DFT results

## β-TaNO (P21/c), (001) surface, 5.1 Å film
DFT (LDA) results
E_vac − E_CBM: 5.32 eV

## ordered W0.5Mo0.5S2 (#59), two-dimensional structure, 3L
DFT (LDA) results
E_vac − E_CBM: 4.49 eV

## GeSi3O8 (P2/m), neutral Ge vacancy, 48-atom cell
DFT-HSE06 results
remark: doubtful: the step to a band edge, which was taken from another method's bands, may not hold here
calculated maximum bandgap in the neighbourhood of the Fermi energy: 4.547 eV
calculated energy separation between the highest filled and lowest empty states: 0.000 eV

## ordered W0.5Mo0.5Te2, two-dimensional structure
LAK results
E_vac − E_CBM: 3.42 eV

## cubic SnNb3
DFT-r2SCAN results
calculated band-gap energy: 0.00 eV
experiment: band gap = 0 eV (A15, a metal, no gap)

## Ba3P4 (Fdd2), (010) surface, 18.3 Å film
HSE06@PBE results
E_vac − E_VBM: 3.16 eV

## Ga3PAs2 (#8), P-site N, substitution level 1/6
DFT-r2SCAN results
remark: doubtful: it includes the strain energy of another functional's geometry
energy of substitution: 1.31 eV

## (110) CsCl-type AuLu surface, 12.3 Å slab
DFT-r2SCAN results
mean nearest-neighbour distance: 2.970 Å
slab thickness between the outermost nuclei: 9.899 Å
minimum distance between any two atoms: 2.906 Å

## (11-20) ZnSiN2 surface (#160), 6.1 Å slab
vdW-DF-cx results
E_vac − E_VBM: 5.60 eV

## InScZnO4 (R3m), neutral Zn vacancy, 49-atom cell
DFT-PBEsol results
total spin moment ms of the cell: 2 Bohr magnetons
maximum spin magnetic moment on a single atom: 0.262 Bohr magnetons

## SnSiGe2 (Pmn21), (100) surface, 6.2 Å film, hydrogen-capped
DFT-PBE results
E_vac − E_VBM: 4.68 eV

## (001) monoclinic HfO2 surface (#14), 10.3 Å slab
DFT (LDA) results
E_vac − E_CBM: 3.77 eV
experiment: HfO2 (phase not stated): electron affinity = 2.5 eV

## Ta3Ge5Si (C2), Hf substituting for Ta (next to 7 Ge and 3 Si), 1 in 9
DFT-PBEsol results
DOS near EF (about ±0.4 eV): 0.307 states/eV per atom

## ordered Hf0.25Ti0.75Si2 (#5), Si-site Ge (next to 2 Hf, 6 Si and 4 Ti), substitution level 1/24
DFT-PBE results
DOS near EF (about ±0.4 eV): 0.277 states/eV per atom

## zinc-blende GaAs, Ga-site Fe, substitution level 1/16
r2SCAN+rVV10 results
remark: doubtful
total spin moment ms of the cell: 5 Bohr magnetons

## ordered Al0.5Ga0.5P0.25Sb0.75 (#38)
DFT-r2SCAN results
remark: doubtful: it includes the strain energy of another functional's geometry
mixing energy relative to Ga4PSb3 and Al4PSb3 in the Amm2 structure: 5.853 meV per atom

## (11-20) ordered Ga0.5Al0.5N surface (#156), 4.7 Å slab
HSE06@PBE results
calculated minimum vertical band gap: 2.883 eV

## CaPd2Si2 (I4/mmm), neutral Pd vacancy, 25-atom cell
TPSS results
DOS near EF (about ±0.4 eV): 0.506 states/eV per atom

## InMn3 (#187)
DFT-PBEsol results
remark: doubtful
DOS near EF (about ±0.4 eV): 1.237 states/eV per atom
spin polarisation in the vicinity of the Fermi level: 0.06 %
maximum spin magnetic moment on a single atom: 2.426 Bohr magnetons

## (010) MoPt2-type Ni2V surface, 8.8 Å slab
PW91 results
vacuum work function: 4.21 eV

## TiTa2C3 (#164), C-site N (next to 3 Ta and 3 Ti), substitution level 1/12
DFT-PBEsol results
a: 3.108 Å
unit-cell parameter c: 7.580 Å
mean distance between the dopant and its 6 nearest neighbours: 2.200 Å
ΔV/V (per-atom volumes): -0.405 %

## Na4BrF3 (#221)
vdW-DF-cx results
B0: 29 GPa

## AgNa5Li2O4 (#12)
DFT-PBE results
remark: doubtful: the cell and its end members may not have kept one structure
mixing energy relative to LiAg3O2 and LiNa3O2 in the Ibam structure: -53.65 meV per atom

## CoRu2Mo (#123), neutral vacancy on the Co sublattice, 32-atom cell, μi = μi(pure element)
PET-OMat-S (machine-learned potential) results
formation energy: 2.53 eV